Computed values

Task: estimate the transition-state theory on r2SCAN+rVV10 result for the reaction O-H* + O-Co(C5H5)* → (O)2Co* + CpH (later ligand exchange; following O-H* + CoCp2 → O-Co(C5H5)* + CpH; the grafted Co is bonded to one O and one OH of the surface) on amorphous SiO$_{2}$ with 4.1 OH/nm² (1.45 nm² cell) (remark: this method missed its lab check on barriers; a spin crossing wasn't calculated; one patch of a glass that a learned potential made; the products lie above the transition state).
Answer: log10(k/s⁻¹) at 100 °C 0.3, log10(k/s⁻¹) at 200 °C 3.0, log10(k/s⁻¹) at 300 °C 4.7 and log10(k/s⁻¹) at 400 °C 6.0

Task: estimate the transition-state theory on HSE06-D3(BJ)//r2SCAN+rVV10 result for the etch step (*Si)(*SiH)2SiH + HF(g) + H2O(g) → (*Si)(*SiH)SiHF + *SiH2 + H2O(g) (HF breaking the Si-Si chain bond, with H2O as the proton's relay) on Si(110) with a single hydrogen atom chemisorbed on each first-layer silicon atom (1.25 nm² cell) (remark: r2SCAN+rVV10 missed its lab check on barriers; a lower path may exist).
Answer: log10 of the rate constant in s⁻¹ for passage from the adsorbed state through the TS at 25 °C -25.3, log10 of the rate constant in s⁻¹ for passage from the adsorbed state through the TS at 250 °C -10.0 and log10 of the rate constant in s⁻¹ for passage from the adsorbed state through the TS at 600 °C -2.0

Task: estimate the transition-state theory on rev-vdW-DF2//r2SCAN+rVV10 result for the reaction BH3(g) → BH2* + H* (dissociative adsorption) at the two atoms of one dimer (bare Ge and bare Ge) on clean, 2×1-reconstructed three-layer Ge film on Si(001) (2.36 nm² cell) (remark: r2SCAN+rVV10 missed its lab check on barriers).
Answer: common logarithm of the rate constant in s⁻¹ for the adsorbed reactant to cross the barrier at 400 °C 11.8, common logarithm of the rate constant in s⁻¹ for the adsorbed reactant to cross the barrier at 600 °C 12.1, common logarithm of the rate constant in s⁻¹ for the adsorbed reactant to cross the barrier at 800 °C 12.3 and common logarithm of the rate constant in s⁻¹ for the adsorbed reactant to cross the barrier at 1000 °C 12.5